First-principles data

Calculations on MgHf2Pt4Zn (R-3m) with DFT (PBEsol) yield a calculated band gap of 0.00 eV. With PET-OMAD-S (machine-learned potential), we obtain for Hg2Zn3S5 (R3m) (-2% uniaxial strain along [1-100]) an energy relative to the unstrained cell of 1.656 meV/atom and a uniaxial stress, positive in tension of -1.229 GPa. With DFT (PBEsol), we obtain for intermetallic Pt₅Ag (P-62m) a formation energy of 0.09 eV per atom. With hybrid DFT (HSE06), we obtain for KMg4PAs2 (P4/mmm) (at 1 GPa) a volume of 24.0 Å³ per atom.